β-gallia [C2/m], Au incorporated on the Ga sublattice, charge state 0, at the Ga site coordinated by 6 O at 1.94–2.07 Å
functional: r²SCAN
remark: such values missed their lab check, which had only other elements
initial-state Ga 2p binding-energy shift from the perfect crystal (one atom 3.1 Å from the defect's centre, the 3rd highest in value of 3 sorts there): -0.17 eV
initial-state Ga 2p binding-energy shift from the perfect crystal (one atom 3.1 Å from the defect's centre, the 2nd highest in value of 3 sorts there): -0.10 eV
initial-state Ga 2p binding-energy shift from the perfect crystal (one atom 3.1 Å from the defect's centre, the highest in value of 3 sorts there): 0.23 eV
initial-state Ga 2p binding-energy shift from the perfect crystal (one atom 3.2 Å from the defect's centre): -0.01 eV
initial-state Ga 2p binding-energy shift from the perfect crystal (one atom 3.3 Å from the defect's centre, the lower in value of 2 sorts there): 0.14 eV
initial-state Ga 2p binding-energy shift from the perfect crystal (one atom 3.3 Å from the defect's centre, the higher in value of 2 sorts there): 0.20 eV